First-principles data

According to HSE06, C<sub>10</sub>H<sub>17</sub>ON (P1) has a calculated energy band gap of 6.95 eV.
According to HSE06, MoRbCl<sub>6</sub> (Cm) has a calculated energy band gap of 1.49 eV.
According to r²SCAN, CuPt<sub>5</sub>Rh<sub>4</sub> (P4/mmm) has a calculated energy band gap of 0.00 eV.
At the HSE06 level, calcium thiosilicate (Ca<sub>2</sub>SiS<sub>4</sub>) (Fddd) shows a calculated energy band gap of 3.72 eV.
At the HSE06 level, PdLiKF<sub>6</sub> (P312) shows a calculated energy band gap of 4.62 eV.
According to r²SCAN, Cu<sub>2</sub>TiHf<sub>3</sub> (P4mm) has a calculated energy band gap of 0.00 eV.
At the HSE06 level, YPt3As (I4mm) shows a calculated energy band gap of 0.00 eV.
According to GW (G0W0@r2SCAN), tetragonal zirconium oxysulfide (P4/nmm) has a calculated energy band gap of 1.85 eV.
According to r²SCAN, Fe<sub>6</sub>MgY<sub>12</sub> (Im-3) has a calculated energy band gap of 0.00 eV.
At the r²SCAN level, Cu<sub>4</sub>NbTi (Immm) shows a calculated energy band gap of 0.00 eV.
At the r²SCAN level, ZrMn4Si2 (P42/mnm) shows a calculated energy band gap of 0.00 eV.
At the HSE06 level, K2BeF4 (Pnma) shows a calculated energy band gap of 9.45 eV.
At the HSE06 level, NiNbBiSe<sub>3</sub> (P2<sub>1</sub>/m) shows a calculated energy band gap of 0.00 eV.
At the r²SCAN level, Zn<sub>9</sub>Co<sub>2</sub>Zr<sub>3</sub> (Immm) shows a calculated energy band gap of 0.00 eV.
According to HSE06, Nb<sub>3</sub>UO<sub>10</sub> (Fddd) has a calculated energy band gap of 2.26 eV.
According to HSE06, NpCdF<sub>6</sub> (R-3) has a calculated energy band gap of 4.25 eV.
According to HSE06, CsNa2PS4 (I-42m) has a calculated energy band gap of 3.79 eV.
According to r²SCAN, GaCo<sub>2</sub>V<sub>2</sub>Sb (I-42d) has a calculated energy band gap of 0.75 eV.
At the HSE06 level, Pt<sub>2</sub>NiO<sub>6</sub> (P-31m) shows a calculated energy band gap of 0.00 eV.
At the HSE06 level, Ca<sub>3</sub>Fr<sub>4</sub>Cl<sub>10</sub> (I4/mmm) shows a calculated energy band gap of 6.33 eV.
According to HSE06, AmCs<sub>4</sub>O<sub>5</sub> (I4) has a calculated energy band gap of 2.26 eV.
At the HSE06 level, RbKTl2Pb2 (P4mm) shows a calculated energy band gap of 0.00 eV.
According to r²SCAN, GaNbTaB (P-3m1) has a calculated energy band gap of 0.00 eV.
According to HSE06, RuBa<sub>3</sub>NaO<sub>6</sub> (R-3c) has a calculated energy band gap of 2.93 eV.
At the HSE06 level, ditellurium iodide (Te<sub>2</sub>I) (Pnma) shows a calculated energy band gap of 0.83 eV. Experiment gives Te2I (phase not stated) a band gap of 0.69 eV (single crystal, thermal gap from conductivity, electrical conductivity vs temperature).
According to r²SCAN, Y3RhO (Cmcm) has a calculated energy band gap of 0.00 eV.
According to HSE06, HgNb2O6 (C2/m) has a calculated energy band gap of 3.62 eV.
At the HSE06 level, InAuS<sub>2</sub> (Pccm) shows a calculated energy band gap of 2.06 eV.
At the HSE06 level, Sc<sub>2</sub>OCl<sub>3</sub> (C2/m) shows a calculated energy band gap of 1.44 eV.
At the HSE06 level, Cd<sub>7</sub>MgTe<sub>8</sub> (F-43m) shows a calculated energy band gap of 1.76 eV.
According to HSE06, Y4GeSb2Te (P2/m) has a calculated energy band gap of 0.00 eV.
At the r²SCAN level, FeTcHfSb (F-43m) shows a calculated energy band gap of 0.62 eV.